With PBEsol ΔSCF on r2SCAN geometries, we obtain for cobalt incorporated on the gallium sublattice (CoGa) in beta-gallia in C2/m (charge 0, on the Ga site with 6 O at 1.94 to 2.07 Å, atom: Ga with 4 O at 1.84 to 1.88 Å, 3.4 Å from the defect) (remark: such values missed their lab check, which had only other elements; the ground state's spin is unsure) a gallium 2p core-electron binding energy minus its value at the same site in the defect-free lattice of 0.01 eV and a Ga 2p core-level binding energy shift relative to the average over Ga sites in the perfect crystal of 0.08 eV.

With PBEsol ΔSCF on r2SCAN geometries, we obtain for a gallium–gold defect pair (GaSi–AuSi) in elemental silicon (charge -2, atom: Ga with 3 Si at 2.38 to 2.39 Å and 1 Au at 2.61 Å, part of the defect) (remark: such values missed their lab check, which had only other elements; one k-point can split like atoms by about 0.3 eV; less sure, as charge may have moved towards the hole) a Ga 2p XPS chemical shift vs. Ga on the Si site (q = -1) of 0.19 eV.

Calculations on the metal atom (of those within 4 Å) whose 1s level changes most at interstitial H (charge +1) in amorphous InGaZnO4 (cooled at 270 K/ps) with LAK ΔSCF on r2SCAN geometries (remark: not checked against measurements; a learned potential made the glass; without the cell's charged background, about 0.2 eV higher per unit of positive charge; some sites include a lasting rearrangement of the glass) yield a Ga 2p XPS binding-energy shift from the element's average in the defect-free film (mean over 14 Ga-occupied sites) of 0.36 eV, a lowest Ga 2p chemical shift from the mean gallium binding energy in the defect-free film (14 sites where the atom is gallium) of -0.08 eV, a XPS binding-energy shift of Ga 2p from the gallium average in the defect-free film (highest value among 14 sites where the probed atom is Ga) of 0.66 eV, an average Ga 2p binding energy shift of the 10 Ga atoms coordinated by 4 O, with respect to the Ga average in the defect-free film of 0.38 eV, an average Ga 2p binding energy shift of the 4 Ga atoms coordinated by 5 O, with respect to the Ga average in the defect-free film of 0.33 eV and a Zn 2p XPS binding-energy shift from the element's average in the defect-free film (mean over 13 Zn-occupied sites) of 0.44 eV.

Calculations on a Ga atom (with a share of the trapped electrons; neighbours O at 1.93, 1.93, 2.01 and 2.05 Å; nearest metal In at 2.86 Å; 1.86 Å from the defect) at an O vacancy (charge 0; the missing O was bonded to 1 In and 2 Ga; nearest metals In at 1.5 Å, Ga at 1.9 Å, In at 3.2 Å, Ga at 3.2 Å and Ga at 3.4 Å) in In-Ga-O in the amorphous phase (In:Ga at. ratio 2:1) with HSE06 ΔSCF on r2SCAN geometries (remark: not checked against measurements; a learned potential made the glass; includes a lasting rearrangement of the glass) yield a Ga 2p core-level shift (CLS) from the mean Ga binding energy in the pristine film of -0.44 eV.

With PBEsol ΔSCF on r2SCAN geometries, we obtain for a selenium–beryllium defect pair (SeAs–BeGa) in gallium monoarsenide (charge 0, atom: Ga with 3 As at 2.44 to 2.45 Å and 1 Se at 2.55 Å, 2.6 Å from the defect) (remark: such values missed their lab check, which had only other elements; one k-point can split like atoms by about 0.3 eV) a change in gallium 2p binding energy from its perfect-crystal value of 0.29 eV.

With LAK ΔSCF on r2SCAN geometries, we obtain for a Ga atom (neighbours O at 1.88, 1.90, 1.98, 1.99 and 2.08 Å; nearest metal Ga at 2.95 Å; 2.54 Å from the defect) at interstitial H (charge +1; as a hydroxyl; nearest metals Ga at 2.5 Å, Ga at 2.5 Å, Ga at 3.3 Å, Zn at 3.4 Å and Ga at 3.5 Å) in amorphous InGaZnO_x (In/Ga/Zn molar ratio 1/3/2) (remark: not checked against measurements; a learned potential made the glass; without the cell's charged background, about 0.2 eV higher per unit of positive charge) a Ga 2p core-level shift (CLS) from the mean Ga binding energy in the pristine film of 0.81 eV.

With LAK ΔSCF on r2SCAN geometries, we obtain for a Ga atom (neighbours O at 1.81, 1.81, 1.86 and 1.94 Å; nearest metal Zn at 3.11 Å; 3.5 Å from the defect) at an O vacancy (charge +2; the missing O was bonded to 1 In and 2 Ga; nearest metals In at 1.9 Å, Ga at 2.2 Å, Ga at 2.7 Å, Ga at 3.4 Å and Ga at 3.5 Å) in amorphous InGaZnO_x (In/Ga/Zn molar ratio 3/2/1) (remark: not checked against measurements; a learned potential made the glass; includes a lasting rearrangement of the glass; without the cell's charged background, about 0.2 eV higher per unit of positive charge) a Ga 2p core-level shift (CLS) from the mean Ga binding energy in the pristine film of -0.69 eV.

With HSE06 ΔSCF on r2SCAN geometries, we obtain for the nearest metal to an H on metal at interstitial H (charge -1) in Ga-Zn-O in the amorphous phase (Ga:Zn at. ratio 2:1) (remark: not checked against measurements; a learned potential made the glass; without the cell's charged background, about 0.2 eV higher per unit of positive charge; some sites include a lasting rearrangement of the glass; most sites probably have a lower form) a Ga 2p XPS binding-energy shift from the element's average in the defect-free film (mean over 24 Ga-occupied sites) of -0.30 eV, a lowest Ga 2p chemical shift from the mean gallium binding energy in the defect-free film (24 sites where the atom is gallium) of -1.06 eV, a XPS binding-energy shift of Ga 2p from the gallium average in the defect-free film (highest value among 24 sites where the probed atom is Ga) of 0.23 eV, an average Ga 2p binding energy of the 15 sites bonded to 3 O and 1 H minus the average for Ga in the defect-free film of -0.15 eV, an average Ga 2p binding energy of the 8 sites bonded to 4 O and 1 H minus the average for Ga in the defect-free film of -0.48 eV and a Zn 2p XPS binding-energy shift from the element's average in the defect-free film (mean over 8 Zn-occupied sites) of 0.11 eV.

Calculations on a hydrogen–vacancy defect pair (H_i–Vac_Sb) in gallium(III) antimonide (charge 0, atom: Ga with 3 Sb at 2.61 Å, 3.1 Å from the defect) with HSE06 ΔSCF on r2SCAN geometries (remark: such values missed their lab check, which had only other elements; one k-point can split like atoms by about 0.3 eV) yield a change in gallium 2p binding energy from its perfect-crystal value of 0.45 eV.

With r2SCAN ΔSCF, we obtain for a vacancy–nitrogen defect pair (VP–NP) in gallium monophosphide (charge +1, atom: Ga with 1 N at 1.96 Å and 2 P at 2.34 Å, 2.0 Å from the defect) (remark: such values missed their lab check, which had only other elements; one k-point can split like atoms by about 0.3 eV) a change in gallium 2p binding energy from its perfect-crystal value of 1.09 eV, an initial-state Ga 2p binding-energy shift with respect to the pristine crystal of 1.03 eV and a final-state relaxation contribution to the Ga 2p BE shift from the perfect-lattice value of 0.06 eV.

With HSE06 ΔSCF on r2SCAN geometries, we obtain for a Ga atom (neighbours O at 1.86, 1.93, 2.05 and 2.11 Å; H at 1.56 Å; nearest metal Ga at 3.02 Å; 1.56 Å from the defect) at an O vacancy holding one H (charge -1; as H on metal; the missing O was bonded to 1 In and 2 Ga; nearest metals Ga at 1.6 Å, In at 1.7 Å, Ga at 2.1 Å, Ga at 3.2 Å and Ga at 3.8 Å) in In-Ga-O in the amorphous phase (In:Ga at. ratio 1:2) (remark: not checked against measurements; a learned potential made the glass; metals trap two of the electrons, and in HSE06 such forms are almost never as stable as charge +1; without the cell's charged background, about 0.2 eV higher per unit of positive charge) a Ga 2p core-level shift (CLS) from the mean Ga binding energy in the pristine film of -0.52 eV.

With HSE06 ΔSCF on r2SCAN geometries, we obtain for a Ga atom (neighbours O at 1.88, 1.89, 1.93 and 1.98 Å; H at 1.68 Å; nearest metal Ga at 2.78 Å; 1.68 Å from the defect) at interstitial H (charge -1; as H on metal; nearest metals Ga at 1.7 Å, Ga at 1.8 Å, Ga at 2.8 Å, Ga at 3.0 Å and Ga at 3.6 Å) in Ga-Zn-O in the amorphous phase (Ga:Zn at. ratio 5:1) (remark: not checked against measurements; a learned potential made the glass; usually not the lowest form at this charge; includes a lasting rearrangement of the glass; without the cell's charged background, about 0.2 eV higher per unit of positive charge) a Ga 2p core-level shift (CLS) from the mean Ga binding energy in the pristine film of -0.31 eV.

With PBEsol ΔSCF on HSE06 geometries, we obtain for a Ga atom (bonded to 1 O at 1.91 Å, 2 N at 1.92 to 1.93 Å and 1 F at 1.95 Å; bonded to the added F; 0.6 Å into the GaN from the interface at the Ga face (0001) of GaN) at an N vacancy with added F (charge 0; 0.4 Å into the GaN from the interface at the Ga face (0001) of GaN) in a stack of Al2O3 on (0001) GaN (remark: atoms' shifts narrowly missed their lab check; one small model of the interface; the glass has partly ordered) a Ga 2p binding energy shift referenced to the average in the interior of defect-free GaN of 0.98 eV, an initial-state part of ΔEB(Ga 2p) w.r.t. the mean EB of interior sites in GaN with the defect absent of 0.68 eV and a Ga 2p core-level shift due to final-state screening, measured from the interior average of the GaN with the defect absent of 0.30 eV.

With LAK ΔSCF on r2SCAN geometries, we obtain for a Ga atom (with a share of the trapped electrons; neighbours O at 1.88, 1.94, 1.98 and 2.15 Å; nearest metal In at 2.59 Å; 2.0 Å from the defect) at an O vacancy holding one H (charge -1; as H on metal; the missing O was bonded to 1 In, 1 Ga and 2 Zn; nearest metals Zn at 1.9 Å, Zn at 2.0 Å, Ga at 2.0 Å, In at 2.2 Å and Zn at 2.8 Å) in amorphous InGaZnO_x (In/Ga/Zn molar ratio 1/3/6) (remark: not checked against measurements; a learned potential made the glass; it may ionize in a larger cell; metals trap two of the electrons, and in HSE06 such forms are almost never as stable as charge +1; without the cell's charged background, about 0.2 eV higher per unit of positive charge) a Ga 2p core-level shift (CLS) from the mean Ga binding energy in the pristine film of -0.82 eV.

With PBEsol ΔSCF on r2SCAN geometries, we obtain for a gallium–carbon defect pair (GaZr–CO) in monoclinic zirconium oxide in P21/c (charge +1, on the O site with 3 Zr at 2.05 to 2.16 Å, atom: Ga with 1 C at 1.89 Å and 4 O at 1.93 to 2.04 Å, part of the defect) (remark: such values missed their lab check, which had only other elements) a Ga 2p XPS chemical shift vs. Ga on the Zr site (q = -1) of -0.24 eV.

With HSE06 ΔSCF on r2SCAN geometries, we obtain for a Ga atom (neighbours O at 1.81, 1.83 and 1.86 Å; H at 1.64 Å; nearest metal Zn at 2.88 Å; 1.64 Å from the defect) at an O vacancy holding two H (charge +2; as one H on metal and a hydroxyl; the missing O was bonded to 1 Ga and 3 Zn; nearest metals Ga at 1.7 Å, Zn at 2.1 Å, Zn at 2.1 Å, Zn at 2.3 Å and Zn at 3.4 Å) in Ga-Zn-O in the amorphous phase (Ga:Zn at. ratio 1:5) (remark: not checked against measurements; a learned potential made the glass; without the cell's charged background, about 0.2 eV higher per unit of positive charge) a Ga 2p core-level shift (CLS) from the mean Ga binding energy in the pristine film of 0.14 eV.

Calculations on a Ga atom (neighbours O at 1.81, 1.83, 1.83 and 1.84 Å; nearest metal In at 2.94 Å; 3.94 Å from the defect) at an O vacancy (charge +2; the missing O was bonded to 1 In and 2 Ga; nearest metals Ga at 2.2 Å, In at 2.2 Å, Ga at 2.8 Å, Zn at 3.0 Å and In at 3.1 Å) in amorphous InGaZnO_x (In/Ga/Zn molar ratio 2/3/1) with LAK ΔSCF on r2SCAN geometries (remark: not checked against measurements; a learned potential made the glass; without the cell's charged background, about 0.2 eV higher per unit of positive charge) yield a Ga 2p core-level shift (CLS) from the mean Ga binding energy in the pristine film of -0.24 eV.

With HSE06 ΔSCF on r2SCAN geometries, we obtain for the nearest metal to an H on metal at an O vacancy holding one H (charge -1; with two electrons trapped on metals) in In-Ga-O in the amorphous phase (In:Ga at. ratio 3:1) (remark: not checked against measurements; a learned potential made the glass; without the cell's charged background, about 0.2 eV higher per unit of positive charge; most sites may ionize in a larger cell; some sites aren't minima in HSE06; some sites include a lasting rearrangement of the glass; most sites are probably less stable than at charge +1) a Ga 2p XPS binding-energy shift from the element's average in the defect-free film (mean over 7 Ga-occupied sites) of -0.05 eV, a lowest Ga 2p chemical shift from the mean gallium binding energy in the defect-free film (7 sites where the atom is gallium) of -0.25 eV and a XPS binding-energy shift of Ga 2p from the gallium average in the defect-free film (highest value among 7 sites where the probed atom is Ga) of 0.16 eV.

With r2SCAN ΔSCF on HSE06 geometries, we obtain for a Ga atom (bonded to 4 O at 1.82 to 1.95 Å; 3.2 Å from the defect's centre; 3.3 Å into the amorphous InGaZnO4 from the interface) at an O vacancy with 2 N in place of 2 O beside it (charge +2; 1.1 Å into the amorphous InGaZnO4 from the interface) in a stack of a-SiO2 on a-InGaZnO4 (remark: atoms' shifts narrowly missed their lab check; one small model of the interface; includes a wider rearrangement of the stack; an unsure alignment) a defect-induced shift in the Ga 2p binding energy of the same atom of 0.80 eV.

With HSE06 ΔSCF, we obtain for a Ga atom (bonded to 5 O at 1.90 to 2.04 Å; 2.2 Å from the defect's centre; 2.3 Å into the β-Ga2O3 from the interface) at an O vacancy (charge +2; 0.8 Å into the β-Ga2O3 from the interface) in a stack of non-crystalline Al2O3 on the (-201) plane of beta-phase Ga2O3 (remark: atoms' shifts narrowly missed their lab check; one small model of the interface; the glass has partly ordered; includes a wider rearrangement of the stack) a defect-induced shift in the Ga 2p binding energy of the same atom of 0.92 eV.

Calculations on a Ga atom (bonded to 1 H at 1.68 Å and 3 N at 1.91 to 1.93 Å; bonded to the added H; 0.9 Å into the GaN from the interface at the Ga face (0001) of GaN) at an N vacancy with added H (charge 0; 0.9 Å into the GaN from the interface at the Ga face (0001) of GaN) in a stack of pseudomorphic Al0.25Ga0.75N on GaN(0001) with HSE06 ΔSCF (remark: atoms' shifts narrowly missed their lab check; one small model of the interface; the alloy is an ordered stand-in) yield a Ga 2p binding energy shift referenced to the average in the interior of defect-free GaN of 0.42 eV.

Calculations on a Ga atom (bonded to 4 O at 1.84 to 1.87 Å; 2.4 Å from the defect's centre; 2.3 Å into the amorphous InGa3Zn2O8 from the interface) at an O vacancy with added H (charge +3; 4.2 Å into the amorphous InGa3Zn2O8 from the interface) in a stack of a-HfO2 on a-InGa3Zn2O8 with r2SCAN ΔSCF on HSE06 geometries (remark: atoms' shifts narrowly missed their lab check; one small model of the interface; includes a wider rearrangement of the stack; atoms move off their sites; the passivant doesn't stay bonded at the defect) yield a Ga 2p core-level shift with respect to the mean binding energy in the interior of a-InGa3Zn2O8 without the defect of 1.05 eV.

Calculations on the nearest metal to an H on metal at an O vacancy holding two H (charge 0) in In-Ga-O in the amorphous phase (In:Ga at. ratio 1:5) with HSE06 ΔSCF on r2SCAN geometries (remark: not checked against measurements; a learned potential made the glass; some sites include a lasting rearrangement of the glass) yield a Ga 2p XPS binding-energy shift from the element's average in the defect-free film (mean over 16 Ga-occupied sites) of -0.29 eV, a lowest Ga 2p chemical shift from the mean gallium binding energy in the defect-free film (16 sites where the atom is gallium) of -0.90 eV, a XPS binding-energy shift of Ga 2p from the gallium average in the defect-free film (highest value among 16 sites where the probed atom is Ga) of 0.29 eV, a 1σ of the Ga 2p CLS (N = 16 sites with Ga as that atom) of 0.35 eV, an average Ga 2p binding energy of the 5 sites bonded to 3 O and 1 H minus the average for Ga in the defect-free film of -0.17 eV and an average Ga 2p binding energy of the 10 sites bonded to 4 O and 1 H minus the average for Ga in the defect-free film of -0.33 eV.

Calculations on a Ga atom (bonded to 3 O at 1.85 to 1.97 Å and 1 Zn at 2.48 Å; 1.4 Å from the defect's centre; 1.1 Å into the amorphous In3GaZn2O8 from the interface) at an O vacancy (charge 0; 0.5 Å into the amorphous In3GaZn2O8 from the interface) in a stack of a-HfO2 on a-In3GaZn2O8 with PBEsol ΔSCF on HSE06 geometries (remark: atoms' shifts narrowly missed their lab check; one small model of the interface) yield a defect-induced shift in the Ga 2p binding energy of the same atom of -0.21 eV, an initial-state contribution to the Ga 2p core-level shift relative to the same atom without the defect of 0.34 eV and a final-state component of the Ga 2p CLS vs. the same atom in the defect-free cell of -0.55 eV.